Q: What does B3LYP-D4/C-PCM give for Si-F bond cleavage in Si(SiH3)3-F (cluster model of halogen-etched Si) by aqueous OH⁻ (4 further explicit waters, etchant at 1 mol/L, associative path) (remark: this method missed its lab check)?
A: The Gibbs energy change at 25 °C on going from the structure at the foot of the ωB97M-V barrier to the one at its top is 6.6 kJ/mol.

Q: What does HSE06-D3(BJ)//r²SCAN+rVV10 give for the reaction O-H* + RuO4 → O-RuO3(OH)* at a full inhibitor layer of pivalic acid (bound by tBuCOOH + OH* → C5H9O2* + H2O; 2.8 per nm²) on amorphous SiO2 with 4.1 OH/nm² (1.45 nm² cell) (remark: not checked against measurements; one patch of a glass that a learned potential made; the slab has a lower form)?
A: The TS energy relative to separated reactants is 1.14 eV, the surface reaction barrier starting from the adsorbed state is 1.73 eV and the ETS(inhibited) − ETS(uninhibited), each at its best site is 0.33 eV.

Task: estimate the a collision-limit estimate on CCSD(T)//PBE0-D3(BJ) result for the gas-phase reaction RhCp(CO)(thf) → RhCp(thf) + CO (thf: tetrahydrofuran) (remark: not checked against measurements).
Answer: log₁₀ of the upper-bound high-pressure-limit rate coefficient in s⁻¹ at 200 °C -4.9, log₁₀ of the upper-bound high-pressure-limit rate coefficient in s⁻¹ at 300 °C -0.8 and log₁₀ of the upper-bound high-pressure-limit rate coefficient in s⁻¹ at 400 °C 2.1

Q: What does harmonic transition-state theory on rev-vdW-DF2 give for CH3CH2CH2CH2* → CH3CH2CHCH2* + H* on Rh(211) (remark: this method missed its lab check on barriers)?
A: The log10 of the forward rate constant in s⁻¹ at 200 °C is 12.9, the log10 of the forward rate constant in s⁻¹ at 300 °C is 12.8, the log10 of the forward rate constant in s⁻¹ at 400 °C is 12.8 and the log10 of the backward rate constant in site⁻¹ s⁻¹ at 300 °C and unit coverages is 7.6.

Task: estimate the ωB97M-V//ωB97X-D3(BJ) result for the precursor complex in the gas-phase ligand metathesis of MoCl5 with SiH3N(CH3)2 yielding Mo(N(CH3)2)Cl4 and SiH3Cl (doublet) (remark: not checked against measurements).
Answer: enthalpy relative to the separated reactants at 298 K -71.3 kJ/mol

Q: What does r²SCAN give for polar orthorhombic (Pca21) Hf0.5Zr0.5O2 with La on 6.25% of the cation sites and compensating vacancies on 1.56% of the O sites ((001) film at +1% biaxial strain, one quasi-random Hf15Zr15La2O63 cell, single domain, axis 1 the long one and 3 along the polarization as counted from fluorite) (remark: not checked against measurements)?
A: The e33 piezoelectric coefficient is -1.71 C m⁻², the e31 piezoelectric coefficient is -2.56 C m⁻², the e32 piezoelectric coefficient is -1.88 C m⁻², the e15 piezoelectric coefficient is -0.58 C m⁻² and the e24 piezoelectric coefficient is 0.49 C m⁻².

Q: What does HSE06 give for Pca2_1 ZrO2 with 12.5 cat.% Y filling consecutive cation layers one by one along the a axis and compensating V_O on 3.12% of O sites (stress-free, Zr28Y4O62 cell) (remark: not checked against measurements; the polar phase is strongly distorted)?
A: The computed E_gap (counting any defect levels) is 5.41 eV.

Q: What does r²SCAN give for a Ga atom (bonded to 4 O; 3.91 Å from the defect) at an O vacancy (charge 0; the missing O was bonded to 3 Ga; nearest metals Ga at 1.7 Å, Ga at 1.9 Å, Ga at 3.1 Å, Ga at 3.2 Å and Ga at 3.7 Å) in a-Ga2O3 (remark: such values missed their lab check; a learned potential made the glass; includes a lasting rearrangement of the glass)?
A: The quadrupole interaction constant C_Q of the ⁷¹Ga nucleus is 27.5 MHz and the asymmetry parameter η of the electric field gradient tensor is 0.39.

Task: estimate the optB88-vdW//r²SCAN+rVV10 result for the reaction Ru(tmm)(CO)3 → Ru(tmm)(CO)2* + CO* (Ru(tmm)(CO)3 = tricarbonyl(trimethylenemethane)ruthenium) at a full inhibitor layer of thiophene (bound by thiophene → C4H3S* + ½ H2; 3.9 per nm²) on clean TiN(100) (1.78 nm² cell) (remark: not checked against measurements; from a constrained structure, not a true saddle; its electronic state is in doubt; the top may be a constrained point on the way into the layer).
Answer: TS energy relative to separated reactants 0.94 eV, surface reaction barrier starting from the adsorbed state 1.80 eV and ETS(inhibited) − ETS(uninhibited), each at its best site 1.51 eV

Q: What does PBEsol give for the band of the C-C stretch of CH bonded to two C and Hf (mixed with the C-C stretch of CH bonded to two C; bend of CH bonded to two C and Hf; the 3rd highest in wavenumber of 4 such; one mode per cell) at the reacting site after the step O-H* + Hf(MeCp)2Me(OMe) → O-Hf(MeCp)2(OMe)* + CH4 on surface-hydroxylated α-Al2O3(0001) with bridge-bonded OH at an areal density of 15.3 nm⁻² (1.4 nm² cell) (remark: not checked against measurements; the product may have lower forms; rough, from few k-points)?
A: The infrared band strength per cell, summed over the two in-plane axes is 6.9 km/mol.

Task: estimate the PBE0-D3(BJ)//ωB97X-D3(BJ) result for dissociative electron attachment to gas-phase InBr3(CO) producing InBr3⁻ and CO (remark: not checked against measurements).
Answer: thermochemical threshold at 0 K -2.14 eV

Task: estimate the r²SCAN result for a water interstitial (H2O or 2 OH) in a-InGaZnO4 (quench rate 270 K ps⁻¹) (at a site beside a void where it rests at charge 0 as two hydroxyls, with O bonded to Zn at 2.12 Å, In at 2.20 Å, In at 2.26 Å, and O bonded to Zn at 1.92 Å, In at 2.10 Å, Fermi level at the conduction band minimum, against water vapour) (remark: a learned potential made the glass; not checked against measurements, and a related check on crystals missed; without dispersion; one site in one model).
Answer: E^f (q = 0) -1.92 eV

Q: What does r²SCAN with HSE06 band edges give for Mo on Hf's site in HfSiO4 (I41/amd) (in the growth that favours it most, with chemical potentials relative to the elements of -2.09 eV for Mo and -7.4 eV for Hf) (remark: not checked against measurements)?
A: The ΔHf (EF = E_VBM + Eg/2) is 1.73 eV.

Q: What does r²SCAN + Boltzmann transport with a constant mean free path give for LuPdIn (P-62m, #189) (r2SCAN structure) (remark: this method missed its lab check; the mean Hall coefficient's sign depends on the scattering that is assumed; the bands' parts of the mean Hall coefficient nearly cancel, so unequal scattering could change even its sign; so anisotropic that a polycrystal's value can lie far from the mean)?
A: The ordinary RH (B ∥ a, B → 0, 295 K) is 0.846 ×10⁻¹⁰ m³/C, the low-field ordinary Hall coefficient RH at 295 K for B ∥ c is -3.60 ×10⁻¹⁰ m³/C and the direction-averaged ordinary low-field Hall coefficient RH at 295 K (negative for electrons) is -0.636 ×10⁻¹⁰ m³/C.

Q: What does G0W0@PBEsol on r²SCAN+rVV10 geometries give for rock-salt SrO (remark: not checked against measurements)?
A: The computed E_gap is 5.32 eV.
Experimentally, SrO (Fm-3m) has a band gap of 5.7 eV.

Q: What does harmonic transition-state theory on RPBE//rev-vdW-DF2 give for scission of surface-bound CH3C(C)O into surface-bound CH3CO and a carbon adatom on Co(0001)?
A: The log10 of the forward rate constant in s⁻¹ at 200 °C is 2.9, the log10 of the forward rate constant in s⁻¹ at 300 °C is 4.6, the log10 of the forward rate constant in s⁻¹ at 400 °C is 5.8 and the log10 of the backward rate constant in site⁻¹ s⁻¹ at 300 °C and unit coverages is 9.5.

Task: estimate the r²SCAN+rVV10 result for WF6 on the bare Y2O3(111) surface, bixbyite structure (coverage 0.52 per nm², intact) (remark: not checked against measurements).
Answer: adsorption energy, defined as E(adsorbate/surface) − E(surface) − E(free adsorbate) -3.22 eV

Q: What does PBE0-D3(BJ)//ωB97X-D3(BJ) give for the gas-phase electron-impact dissociative ionization HfCl(NH2) + e⁻ → NH2⁺ + HfCl + 2e⁻ (remark: not checked against measurements; the spin-orbit correction may lower a closed shell slightly too much)?
A: The thermochemical threshold at 0 K is 15.62 eV.

Task: estimate the r²SCAN-D4/SMD//B3LYP-D4 result for the aqueous reaction with reactants HF and SiH(OSiH3)3 and products SiF(OSiH3)3 and H2 (undissociated molecules at 1 mol/L in pure water, no explicit solvent) (remark: checked against only a few measurements; the continuum hydrates HF too weakly).
Answer: ΔG of reaction (25 °C) -126.5 kJ/mol

Task: estimate the PBEsol on r²SCAN geometries result for an interstitial H atom at the (10-10) inversion domain boundary (IDB* structure) in ZnO (P6_3mc, #186) (charge +1) (remark: not checked against measurements).
Answer: defect–fault interaction energy at the energetically preferred fault site, negative if attractive -0.349 eV

Q: What does scalar-relativistic Hartree-Fock give for the O + Mg system (two neutral atoms in free space) (lowest electronic state found, relative to the separate atoms) (remark: not checked against measurements)?
A: The interatomic potential energy U(r) at r = 1.3 Å is 4.438 eV, the interatomic potential energy U(r) at r = 1.4 Å is 1.816 eV and the interatomic potential energy U(r) at r = 1.5 Å is 0.317 eV.

Task: estimate the HSE06 on r²SCAN geometries result for an In atom (bonded to 6 O at 2.08 to 2.47 Å) in amorphous In-Ga-Zn oxide (In:Ga:Zn = 5:1:3) (defect-free, quenched sample 1) (remark: such values missed their lab check, which had only other elements; a learned potential made the glass).
Answer: ¹¹⁵In nuclear quadrupole coupling constant (C_Q) 237 MHz

Task: estimate the HISS result for a silicon dangling bond with three oxygen neighbors close to the interface of nitrided SiO2 with Si(001) (5.8 Å into the amorphous SiO2 from interface 1, total charge 0, reaction: Si• + H2 → Si-H + H) (remark: one path at one site in one model; the same calculation in HSE06 missed its lab check).
Answer: ΔEIS vs. DB⁰ + H2(g) 0.52 eV, energy at the top of the minimum-energy path relative to the unreacted neutral dangling bond and isolated H2 0.94 eV, relative energy of the final state (zero: separated neutral dangling bond and H2 gas molecule) 0.65 eV and reaction energy ΔEr with non-interacting reactants and non-interacting products 0.33 eV

Q: What does r²SCAN+rVV10//rev-vdW-DF2 give for the reaction Ru(CH2)* → Ru* + CH2* on Ru(0001) (remark: the same calculation in rev-vdW-DF2 missed its lab check)?
A: The forward activation barrier from the adsorbed reactant is 0.22 eV.

Q: What does r²SCAN+rVV10 with HSE06 band edges give for Ni in an interstitial position in GeAsSe (Pnna, #52) (remark: a lower state may be missing; a further charge may be stable)?
A: The lowest value of q among the stable charge states is 0.00 e.

Task: estimate the r²SCAN+rVV10 result for the reaction Ru(EtCp)2 → C14H17Ru* + H* (by C-H scission; Ru(EtCp)2 = bis(ethylcyclopentadienyl)ruthenium) at a full inhibitor layer of hexafluoroacetylacetone (enol) (bound by Hhfac → C5HO2F6* + ½ H2; 2.7 per nm²), less one molecule per cell, on Cu (111), bare (1.48 nm² cell) (remark: not checked against measurements; the inhibitors move aside, over an unknown barrier).
Answer: ΔE_rxn (separated reactants → adsorbed products) -0.91 eV

Task: estimate the optB88-vdW//rev-vdW-DF2 result for splitting of chemisorbed SiBr3Cl into adsorbed SiBr2Cl and a bromine adatom on Si-terminated WSi2(112) with the tetragonal structure (remark: not checked against measurements).
Answer: reaction energy for separately adsorbed reactants and products -1.64 eV

Task: estimate the transition-state theory on r²SCAN on r²SCAN+rVV10 geometries result for one Cl2 molecule in Si4O5N2 (amorphous) (remark: not checked against measurements; a learned potential made the glass; for the intact gas, which may also react with the glass; uncertain by an order of magnitude or more; a real film may be far more permeable).
Answer: 5-cell median of log₁₀ permeability at 25 °C in the dilute limit, with permeability in mol·m/(m²·s·Pa) -71.6, 5-cell median of log₁₀ permeability at 200 °C in the dilute limit, with permeability in mol·m/(m²·s·Pa) -51.3, 5-cell median of log₁₀ permeability at 400 °C in the dilute limit, with permeability in mol·m/(m²·s·Pa) -40.9 and 5-cell median of log₁₀ permeability at 900 °C in the dilute limit, with permeability in mol·m/(m²·s·Pa) -30.3

Q: What does harmonic transition-state theory on rev-vdW-DF2 give for the reaction Mo(NH)* → Mo* + NH* on Mo/N-terminated β-Mo2N(001) (remark: this method missed its lab check on barriers; the saddle has no imaginary mode on a rigid slab; the barrier may be too low, as DFT didn't follow the whole path)?
A: The log10 of the backward rate constant in site⁻¹ s⁻¹ at 300 °C and unit coverages is 5.0.

Task: estimate the r²SCAN+SOC result for LuRhGe (Pnma) (r2SCAN structure, axes b < a < c).
Answer: product of bulk resistivity and electron mean free path for current along a, with constant mean free path 32.5 ×10⁻¹⁶ Ω m², product of bulk resistivity and electron mean free path for current along b, with constant mean free path 17.8 ×10⁻¹⁶ Ω m², product of bulk resistivity and electron mean free path for current along c, with constant mean free path 27.7 ×10⁻¹⁶ Ω m² and resistivity × mean free path (constant MFP, based on direction-averaged conductivity) 24.4 ×10⁻¹⁶ Ω m²

Q: What does HSE06 give for a normal C-C bond near the interface between SiO2 and the polar faces of 4H-SiC (model 4) (1.1 Å into the 4H-SiC from interface 1, the Si face, (0001), of 4H-SiC against SiO2, total charge 0, reaction: C-C + HCl → C-Cl + H-C) (remark: one path at one site in one model; more than one step, with one saddle converged; not checked against measurements)?
A: The Ea (forward) is 4.37 eV and the energy of the transition state relative to the final state is 0.14 eV.

Task: estimate the r²SCAN-D4/SMD//B3LYP-D4 with 12 explicit outer waters result for [Cu(H2O)4]^+ + SO3^2- = [Cu(SO3)(H2O)2]^- + 2 H2O (aqueous) (ligand, in any protonation state: sulfite) (remark: the same calculation in ωB97M-V/SMD missed its lab check; the method's mean absolute error on like measurements is 1.9 log units).
Answer: base-10 logarithm of the binding constant K at 25 °C 8.8